Crystal; System; Method; Remark; Surface stress f along the 5.06 Å cell axis (f > 0 for tension) [N/m]; Tension-positive surface stress at right angles to the cell's 5.06 Å side [N/m]; Absolute value of the shear surface stress τxy with x parallel to the 5.06 Å lattice vector [N/m]
free-standing (101) slab of polar orthorhombic (Pca21) ZrO2 with 8 cation layers; polar axis ∥ c, H2O adsorbed on both sides (4 per side per 37 Å² cell), the positive side losing 1 H⁺ per cell to the negative side; r²SCAN+rVV10; not checked against measurements; -0.05; 0.20; 0.46
T-phase (P42/nmc) Hf0.5Zr0.5O2 (112) film with 16 layers of metal ions and vacuum on both sides; hkl relative to a 3.6 Å × 3.6 Å × 5.2 Å cell, alternating Hf and Zr cation planes, unpassivated; r²SCAN+rVV10; "not checked against measurements; it may have no barrier to the lower form; only metastable"; -3.00; 4.65; 0.03